First-principles data

O₄Pt₄SSe₃ in P3m1 was studied in vdW-DF-cx, where its energy of mixing from PtOSe and PtOS in the P3m1 structure equals 0.731 meV/atom.